Calculated properties

According to r²SCAN, Al8Au3CaCu (C2/m) (remark: doubtful: the cell and its end members may not have kept one structure) has an E_mix (ref. CaCu4Al8 and CaAu4Al8, both I4/mmm) of -6.268 meV per atom.
According to HSE, a neutral Ru vacancy in Al3PtRu2 (Cmmm) (pure-element reservoirs, 24-atom supercell) (remark: doubtful: it includes the strain energy of another functional's geometry) has a ΔEf of 2.73 eV.
According to DFT-LDA, neutral antisite Se on the S sublattice (site 2 of 3) in ordered W0.5Mo0.5S1.5Se0.5 (Cm) (pure-element reservoirs, 36-atom supercell) (remark: doubtful: it includes the strain energy of another functional's geometry) has a ΔEf of 0.81 eV.
According to GGA-PBEsol, Co3IrLa2 (R-3m) has a B0 of 148 GPa.
According to HSE, Ag2AsNaO4(100) (I-42m) (7.4-Å-thick slab) has a theoretical electronic band gap of 1.93 eV.
According to GGA-PBEsol, Al4Co8ScZr3 (Pm-3m) has a formation energy from the elements of -0.46 eV/atom.
According to r²SCAN, a neutral B interstitial in Ba2TiMoO6 (I4/mmm) (30-atom cell) has a largest atomic shift in the host crystal of 0.458 Å.
At the HSE level, CuF6Ni(11-20) (R-3) (4.9-Å-thick slab) shows an electron affinity of 8.27 eV.
According to r²SCAN+SOC, a substitutional Pb impurity at the Ti site in MAX-phase CGaTi2 (1/16 substitution) has a density of states within about 0.4 eV of the Fermi energy of 0.351 states/eV per atom.
According to GGA-PBEsol, the (11-20) surface of LuSF (R-3m) (3.9 Å film) has an IP of 6.64 eV.
At the MACE-MPA-0 (machine-learned potential) level, neutral antisite S on the Pb sublattice (site 1 of 3) in Pb5S6Sn (C2/m) (pure-element reservoirs, 36-atom supercell) shows a ΔEf of 1.79 eV.
At the GGA-PBEsol level, an atomically thin sheet of ClHgTe shows an IP of 5.40 eV.
According to r²SCAN, Cu3Ni(11-20) (P-6m2) (5.0-Å-thick slab) has a density of states within about 0.2 eV of the Fermi energy of 0.474 states/eV per atom, a spin polarization around the Fermi energy of -27.18 % and a maximum site-projected spin moment of 0.673 Bohr magnetons.
According to r²SCAN+rVV10, a neutral Al-on-Ni antisite in NbMoNi2Al4 (P-4m2) (32-atom cell, from the pure elements) has a ΔEf of -0.86 eV.
According to AK13, BGaIn4P6 (Cm) (remark: doubtful) has an effective mass of electrons of 0.47 mₑ.
According to rev-vdW-DF2, a slab cut parallel to the (010) plane of MoNbW2 (roughly 9 angstroms thick, using the ordered phase's crystallographic axes, outermost molybdenum atoms replaced by vanadium) has a work function φ of 4.92 eV.
According to HSE, Bi substituting for Sr in Sr2MgTeO6 (C2/m) (1 in 6) has a theoretical maximum gap around the Fermi energy of 3.181 eV and a theoretical occupied-unoccupied gap of 0.000 eV.
According to HSE06+D3(BJ), a substitutional Sn impurity at the Ga site (site 1 of 3) in ordered In0.25Ga0.75Te (P63mc) (1/18 substitution) has a theoretical maximum gap around the Fermi energy of 0.424 eV and a theoretical occupied-unoccupied gap of 0.000 eV.
According to r²SCAN, a neutral native P interstitial in Al2NP (P-4m2) (32-atom supercell) (remark: doubtful: the average over energy may be far from the value at the Fermi level itself, and can even change the other way) has a density of states within about 0.4 eV of the Fermi energy of 0.103 states/eV per atom.
According to GGA-PBEsol, Ti substituting for Ca in CaMg2La (Fm-3m) (1 in 8) has a density of states within about 0.4 eV of the Fermi energy of 0.969 states/eV per atom, a spin polarization around the Fermi energy of 1.34 % and a cell spin magnetic moment of 1.776 Bohr magnetons.
At the GGA-PBEsol level, a neutral native Mo interstitial in AsMo (P3m1) (As-rich limit, 36-atom supercell) shows a ΔEf of 6.76 eV.
At the SG4 level, Al4NbRu5 (P4/mmm) shows a theoretical electronic band gap of 0.00 eV.
At the r²SCAN level, Sb substituting for S in HgIn4P4S (R3m) (1 in 4) shows an energy of substitution of 1.88 eV.
According to r²SCAN, Cu3Au2Sn (C2) has a spectral reflectance at 589 nm of 66.69 %, an index of refraction at 589 nm of 1.986 and a k (193 nm) of 1.797.
According to DFT-LDA, a substitutional Sc impurity at the Mg site in MgO3Si post-perovskite (1/6 substitution) has a cell spin magnetic moment of 0.959 Bohr magnetons and a maximum site-projected spin moment of 0.648 Bohr magnetons.
According to HSE, SnTe2 (C2/m) has a density of states within about 0.4 eV of the Fermi energy of 0.502 states/eV per atom.
According to PET-OMAD-S (machine-learned potential), a substitutional Zn impurity at the Ge site in ordered Hf0.5Ti0.5Ge0.25Si1.75 (C2) (1/4 substitution) has an energy of substitution of 0.85 eV.
At the HISS level, the (100) surface of Au3Ag8 (C2/m) (8.7 Å film) (remark: doubtful: it includes the strain energy of another functional's geometry) shows a γ_surf of 0.98 J/m².
At the r²SCAN level, Sc3UCo6Ge2 (P3m1) shows a formation energy from the elements of -0.35 eV/atom.
At the PBEsol+SOC level, Cu2GdIn(110) (Fm-3m) (9.3-Å-thick slab) shows a net spin moment of 1.79 μ_B/atom.
At the PBEsol+DMFT level, In substituting for Mn in MnFe2Al (I4/mmm) (1 in 8) shows a long-time d-shell moment in the paramagnet (maximum over sites) of 2.403 Bohr magnetons and a largest instantaneous d-electron local moment of 2.845 Bohr magnetons.
At the GGA-PBEsol level, Au2La8Pt(110) (C2/m) (10.0-Å-thick slab) shows a γ_surf of 0.93 J/m².